Computed values

When a Si vacancy neighboring a N vacancy in β-Si$_3$N$_4$ (charge 0, spin 1/2, on the N site with 3 Si at a mean 1.73 Å, about Cs symmetry, nucleus: N with 2 Si at 1.71 Å, with the most spin) is calculated with r2SCAN on HSE06 geometries, the quadrupole coupling eQVzz/h of ¹⁴N is 3.86 MHz and the net spin on the atom (in its Voronoi cell) is 0.689 electrons.